Simulation summary

Al3GaN4 (P3m1); PBE+D3(BJ) (remark: doubtful: it includes the strain energy of another functional's geometry); excess enthalpy over a mechanical mixture of P63mc AlN and P63mc GaN: 6.416 meV/atom
AlGa3N4 (P3m1); PET-OMat-S (machine-learned potential) (remark: doubtful: the cell and its end members may not have kept one structure); excess enthalpy over a mechanical mixture of P63mc AlN and P63mc GaN: 5.742 meV/atom